{"formula": "isolated Ru adatom at the A step of stepped Ag(111) (square microfacet)", "xc": "r2SCAN+rVV10", "remark": "the adatom is metastable, as it's lower once it enters or rearranges the surface", "distance to the closest Ag atom at the foot of the step [angstrom]": 2.68, "atoms-in-molecules (Bader) charge at the step foot [e]": 0.09, "absolute Hirshfeld spin magnetic moment at the base of the step [μB]": 2.31}